DFT results

We ran r²SCAN, on the structure from r²SCANh on tetragonal Ge₉Si [I4̄, tetragonal] and found that its electronic permittivity in r2SCAN is 15.80.

When triclinic Bi₈Zr₃Ti₅O₂₈ [P1, triclinic] is calculated with r²SCAN, on the structure from HSE06, the electronic permittivity in r2SCAN is 5.66.

When cubic Ag₃Sn₃Ge₂As₆ [I4̄3m, cubic] is calculated with r²SCAN, on the structure from HSEsol, the electronic permittivity in r2SCAN is 16.01.

When monoclinic BeCdZn₂P₄ [P2₁, monoclinic] is calculated with r²SCAN, on the structure from r²SCAN, the electronic permittivity in r2SCAN is 13.42.

When tetragonal Ge₂Si [P4₃2₁2, tetragonal] is calculated with r²SCAN, on the structure from r²SCANh, the electronic permittivity in r2SCAN is 21.74.